{"formula": "gas-phase reaction BH2OCH(CH2N(CH3)2)(CH3) → CH3CHCHN(CH3)CH3 + BH2OH", "xc": "PBE0-D3(BJ)", "remark": "not checked against measurements", "ΔH_rxn at 298 K [kJ/mol]": 91.0, "reaction entropy at 298 K and 1 bar [J/(mol K)]": 210}